{"formula": "GdTh2SbAs2", "sg": "P63/mmc", "xc": "r²SCAN+rVV10", "E_form [eV per atom]": -1.45}
{"formula": "rhombohedral MnNi4O5", "sg": "R-3m", "case": "element: Ni", "xc": "PBEsol+U+V (U and V by linear response)", "maximum local magnetic moment (PBEsol+U+V) [Bohr magnetons]": 4.20}